{"formula": "wurtzite GaN", "sg": "P63mc", "case": "complex of a nitrogen vacancy and an oxygen dopant on a nitrogen site, charge +1, spin 1/2, about Cs symmetry, nucleus: Ga with 3 N at 1.94 to 1.97 Å, 3.12 Å from the atom with the most spin, mean of 2 alike", "xc": "r²SCAN on HSE06 geometries", "remark": "the isotropic part lacks core polarization; in a test radical the isotropic part was over 25% off the all-electron value", "isotropic hyperfine parameter a(⁶⁹Ga) [MHz]": 667, "Ga-69 dipolar hyperfine constant A_dip (A∥ = A_iso + 2A_dip) [MHz]": 32.5}